[DFT-PBEsol] tetragonal TiTaNb2Ge2 [P4mm]: calculated band-gap energy = 0.00 eV